{"compound": "2H-AlN", "system": "vacancy–scandium complex (VN–ScAl), charge -2, spin 1/2, about C1 symmetry, nucleus: N with 4 Al at 1.86 to 1.97 Å, 3.53 Å from the atom with the most spin", "method": "PBEsol on HSE06 geometries", "a_iso(¹⁴N) [MHz]": 25.1, "¹⁴N anisotropic hyperfine constant b (A∥ = a + 2b) [MHz]": 2.17, "Voronoi spin population of the atom [electrons]": 0.057}